| Crystal | Space group | System | Theory | Computed E_g [eV] |
|---|---|---|---|---|
| monoclinic Nb2SnPtS8 | Pm, no. 6 | - | rVV10 | 0.00 |
| monoclinic SnTa2O6 | C2/m, no. 12 | - | BLYP | 2.56 |
| tetragonal FeHfGe | I4/mmm, no. 139 | - | PBEsol+DMFT | 0.00 |
| Hf3WPd4Si4 | Pm | - | HSE06 | 0.00 |
| monoclinic ordered Cd0.6Zn0.4S | C2, no. 5 | (100) facet, film 13.4 angstroms in thickness | HSE06 | 2.10 |
| tetragonal SnSr2Sb2 | P4/mbm, no. 127 | - | r2SCAN | 0.00 |
| orthorhombic NiY2Ge6 | Amm2, no. 38 | (010) facet, film 7.9 angstroms in thickness | r2SCAN+SOC | 0.00 |
| rhombohedral Sn4Pd2Ir | R-3m, no. 166 | (10-11) facet, film 10.8 angstroms in thickness | HSE12 | 0.00 |
| monoclinic K4Tl3CsS4 | Pm, no. 6 | - | HSE06 | 2.25 |
| trigonal Zn2Ni2NbTi | P-3m1, no. 164 | (11-20) facet, film 8.5 angstroms in thickness | HSE06 | 0.00 |
| SnGeN2 | Ima2 | - | GW (G0W0 from HSE06) | 1.47 |
| ScCuO2 | - | (11-20) film, about 10 Å thick, with Y for the outermost Sc | r2SCAN | 2.13 |
| triclinic Au2SnF8 | P-1, no. 2 | - | vdW-DF-cx | 1.53 |
| hexagonal CoKCl3 | P6_3/mmc, no. 194 | - | PBEsol | 0.00 |
| trigonal NaKTeBr6 | P312, no. 149 | (11-20) facet, film 14.7 angstroms in thickness | r2SCAN+rVV10 | 1.45 |
| monoclinic Pt4Rh3Ru2 | C2/m, no. 12 | (100) facet, film 10.9 angstroms in thickness | HSE06 | 0.00 |
| ZrNbIr10 | C2/m | - | HSE06 | 0.00 |
| monoclinic ZnY6Se5 | C2/m, no. 12 | (010) facet, film 6.1 angstroms in thickness | r2SCAN+SOC | 0.00 |
| monoclinic GaIn2TeSe2 | Cm, no. 8 | two-dimensional crystal, 2-layer | SG4 | 0.97 |
| pyrite-type PdN2 | - | (001) facet, film 9.7 angstroms in thickness | HISS | 0.72 |
| monoclinic Mo2WSSe5 | Cm, no. 8 | - | HSE06 | 1.45 |
| Hg2ZnCd3S2Se4 | P1 | - | r2SCAN | 0.63 |
| tetragonal La4Mg5Ca | P4/mmm, no. 123 | (110) facet, film 11.1 angstroms in thickness | HSE06 | 0.00 |
| trigonal Zn3HgS3Te | P3m1, no. 156 | (11-20) facet, film 6.0 angstroms in thickness | LDA | 1.69 |